Crystal; Symmetry; System; Theory; Remark; Result; observed
MgIr2Al2; Pmmn; -; PET-MAD-S 1.6 (machine-learned potential); -; "VRH shear modulus G 53.56 GPa; polycrystalline Young's modulus (Hill) 141.9 GPa; Poisson's ratio (Hill) 0.324; polycrystalline P-wave velocity 4.667 km s⁻¹; aggregate shear-wave velocity VS 2.379 km s⁻¹; Debye characteristic temperature from elastic data 313.4 K"; -
CrRh; Amm2, orthorhombic; -; MACE-MPA-0 (machine-learned potential); -; "VRH shear modulus G 86.91 GPa; polycrystalline Young's modulus (Hill) 224.3 GPa; Poisson's ratio (Hill) 0.290; polycrystalline P-wave velocity 5.484 km s⁻¹; aggregate shear-wave velocity VS 2.980 km s⁻¹; Debye characteristic temperature from elastic data 419.4 K"; -
ordered GaTe0.5Se0.5; P6_3mc, hexagonal; -; PET-MAD-S 1.6+D3(BJ) (machine-learned potential); -; "VRH shear modulus G 18.14 GPa; polycrystalline Young's modulus (Hill) 45.10 GPa; C11 84.56 GPa; C12 21.58 GPa; C13 10.04 GPa; C33 36.41 GPa"; -
Ta2W2Ir; I4/mmm; -; PET-OMat-S (machine-learned potential); -; "VRH shear modulus G 74.25 GPa; polycrystalline Young's modulus (Hill) 203.3 GPa; C11 325.7 GPa; C12 250.9 GPa; C13 205.1 GPa; C33 356.8 GPa"; -
W5As4; I4/m; -; PET-OMAD-S (machine-learned potential); -; "VRH shear modulus G 92.46 GPa; polycrystalline Young's modulus (Hill) 236.0 GPa; C11 310.6 GPa; C12 118.4 GPa; C13 116.7 GPa; C33 261.9 GPa"; -
Pb4Cu4TeSSe4; P-1; -; MACE-MPA-0 (machine-learned potential); -; "VRH shear modulus G 14.34 GPa; polycrystalline Young's modulus (Hill) 38.18 GPa; Poisson's ratio (Hill) 0.331; polycrystalline P-wave velocity 2.740 km s⁻¹; aggregate shear-wave velocity VS 1.378 km s⁻¹; Debye characteristic temperature from elastic data 158.5 K"; -
Tl2CdSiS4; I-42m, tetragonal; -; MACE-MPA-0 (machine-learned potential); -; "VRH shear modulus G 9.96 GPa; polycrystalline Young's modulus (Hill) 26.57 GPa; C11 41.10 GPa; C12 16.38 GPa; C13 12.77 GPa; C33 82.17 GPa"; -
cubic perovskite BaTiO3; -; -; r²SCAN; -; "VRH shear modulus G 118.9 GPa; polycrystalline Young's modulus (Hill) 292.7 GPa; C11 315.4 GPa; C12 113.7 GPa; C44 132.8 GPa"; "Young's modulus = 120 GPa (cubic, ceramic, above Tc), C11 = 214 GPa (cubic), C12 = 140 GPa (cubic), C44 = 108 GPa (cubic, single crystal, paraelectric phase); BaTiO3 (tetragonal, P4mm): shear modulus = 67 GPa (polycrystal, 293 K, isotropic average from single-crystal data)"
Cs2CeBr6; P-3m1; on the lattice of Cs2CeCl6; PET-OMat-S (machine-learned potential); -; "VRH shear modulus G 8.00 GPa; polycrystalline Young's modulus (Hill) 21.20 GPa; C11 35.02 GPa; C12 16.15 GPa; C13 12.23 GPa; C33 30.83 GPa"; -
In5Ga2N7; R3m, rhombohedral; -; MACE-MPA-0 (machine-learned potential); -; "VRH shear modulus G 52.91 GPa; polycrystalline Young's modulus (Hill) 138.5 GPa; C11 203.2 GPa; C12 81.06 GPa; C13 70.72 GPa; C33 233.8 GPa"; -
Cu2FeAlO4; P-31m, trigonal; -; MACE-MPA-0 (machine-learned potential); -; "VRH shear modulus G 55.58 GPa; polycrystalline Young's modulus (Hill) 143.2 GPa; frequency of the highest optical mode at Γ in the computed cell 681.8 1/cm; total-energy difference E − E(ordered P-3m1) 0.447 meV atom⁻¹; Poisson's ratio (Hill) 0.289; polycrystalline P-wave velocity 6.075 km s⁻¹"; -
SrZnSi2O6; R-3, rhombohedral; -; PBEsol; -; "VRH shear modulus G 65.59 GPa; polycrystalline Young's modulus (Hill) 168.6 GPa; C11 326.5 GPa; C12 105.4 GPa; C13 33.03 GPa"; -
HfPd2O6; P-31m, trigonal; -; r²SCAN; -; "VRH shear modulus G 100.8 GPa; polycrystalline Young's modulus (Hill) 263.4 GPa; C11 375.4 GPa; C12 177.6 GPa; C13 183.2 GPa"; -
ordered Mg0.5Cd0.5BeSe2; P3m1, trigonal; -; SevenNet-l3i5+D3(BJ) (machine-learned potential); -; "VRH shear modulus G 11.91 GPa; polycrystalline Young's modulus (Hill) 33.46 GPa; C11 79.03 GPa; C12 40.38 GPa; C13 40.91 GPa; C33 135.1 GPa"; -
Ge5Se7; C2/m, monoclinic; -; PET-OMat-S (machine-learned potential); doubtful: it relaxed to a cell whose proportions differ from the given one's by over 8%; "VRH shear modulus G 12.77 GPa; polycrystalline Young's modulus (Hill) 31.82 GPa; Poisson's ratio (Hill) 0.245; polycrystalline P-wave velocity 2.731 km s⁻¹; aggregate shear-wave velocity VS 1.586 km s⁻¹; Debye characteristic temperature from elastic data 179.3 K"; -
CoNi4; I4/m, tetragonal; -; MEAM (force field); -; "VRH shear modulus G 92.54 GPa; polycrystalline Young's modulus (Hill) 239.6 GPa; C11 296.9 GPa; C12 131.6 GPa; C13 155.0 GPa; C33 269.9 GPa"; -